First-principles data

According to HSE06, with a core hole, Ti$_9$SnO$_{20}$ (C2/m) has a maximum O 1s XPS binding-energy difference ΔBE between sites (HSE06) of 0.24 eV.

At the HSE06, with a core hole level, RbLiCeO$_3$ (Cmcm) shows a maximum O 1s XPS binding-energy difference ΔBE between sites (HSE06) of 0.18 eV.

At the HSE06, with a core hole level, Sr2SnO4 (Cmce) shows a maximum O 1s XPS binding-energy difference ΔBE between sites (HSE06) of 0.70 eV.

According to HSE06, with a core hole, LaMoO$_4$ (C2/c) has a maximum O 1s XPS binding-energy difference ΔBE between sites (HSE06) of 0.30 eV.

At the HSE06, with a core hole level, CaFe2O4-type BaLa$_2$O$_4$ shows a maximum O 1s XPS binding-energy difference ΔBE between sites (HSE06) of 0.19 eV.

At the HSE06, with a core hole level, AlVMoO$_7$ (Pnma) (element: O) shows a maximum O 1s XPS binding-energy difference ΔBE between sites (HSE06) of 0.39 eV.

At the HSE06, with a core hole level, TiSn$_2$O$_4$ (P4$_2$/mbc) shows a maximum O 1s XPS binding-energy difference ΔBE between sites (HSE06) of 0.18 eV.

At the HSE06, with a core hole level, Sr$_2$Ti$_3$O$_8$ (C2/m) shows a maximum O 1s XPS binding-energy difference ΔBE between sites (HSE06) of 0.37 eV.